{"compound": "C10H2Cl2O2S2", "space_group": "C2/c", "method": "r²SCAN+D3(BJ)", "theoretical Eg [eV]": 1.0}
{"compound": "Al3As3InN", "space_group": "Pmm2", "method": "MACE-MPA-0 (machine-learned potential)", "mean atomic volume [Å³ per atom]": 20}
{"compound": "Mn6Bi2P", "space_group": "P-62m", "system": "spins alternating (0001) planes", "method": "optB88-vdW", "average DOS within approximately ±0.2 eV of the Fermi level [states/eV per atom]": 1.092, "spin polarization near the Fermi level [%]": -19.79, "maximum site-projected spin moment [Bohr magnetons]": 3.089}
{"compound": "Co6Ge6Hf", "space_group": "P6/mmm", "method": "PBEsol", "average DOS within approximately ±0.4 eV of the Fermi level [states/eV per atom]": 0.697}
{"compound": "BCaPt3", "space_group": "P4mm", "method": "HSE06", "theoretical Eg [eV]": 0.0}
{"compound": "CoFe4Mn2Pd", "space_group": "I4/mmm", "method": "PBEsol", "remark": "doubtful", "mean atomic volume [Å³ per atom]": 11}
{"compound": "Al2Rh2Si", "space_group": "P-3m1", "method": "SCAN", "average DOS within approximately ±0.2 eV of the Fermi level [states/eV per atom]": 0.372}
{"compound": "C2H4O2SSe", "space_group": "Pc", "system": "at 1.5 GPa", "method": "r²SCAN+D3(BJ)", "min. optical phonon freq. at Γ (imag. as negative) [cm⁻¹]": 40.52}
{"compound": "K2SI3Br3", "space_group": "Fmm2", "method": "HSE06", "theoretical Eg [eV]": 1.5}
{"compound": "magnesium dicarbide", "space_group": "P42/mnm", "method": "PET-OMAD-S (machine-learned potential)", "mean atomic volume [Å³ per atom]": 13}
{"compound": "Ni2PtSi4", "space_group": "R-3m", "method": "SCAN+rVV10", "theoretical Eg [eV]": 0.0}
{"compound": "AlCu2FeO4", "space_group": "P-3m1", "method": "rigid-ion Morse (force field)", "mean atomic volume [Å³ per atom]": 10}
{"compound": "LaLuMgO4", "space_group": "Aem2", "system": "at 4 GPa", "method": "SevenNet-l3i5+D3(BJ) (machine-learned potential)", "mean atomic volume [Å³ per atom]": 12}
{"compound": "BePbS2", "space_group": "R-3m", "system": "at 1.5 GPa", "method": "PBEsol+D3(BJ)", "average DOS within approximately ±0.2 eV of the Fermi level [states/eV per atom]": 0.080}
{"compound": "ordered SrTe0.25Se0.75", "space_group": "P4/mmm", "method": "r2SCAN", "mean atomic volume [Å³ per atom]": 33}
{"compound": "Mg3Nb6O11", "space_group": "P-3m1", "system": "+1.5% biaxial strain in the (10-10) plane, other dimensions held", "method": "PBEsol", "E_strained − E_unstrained [meV atom⁻¹]": 6.723, "⟨σ∥⟩ (tension positive) [GPa]": 6.408}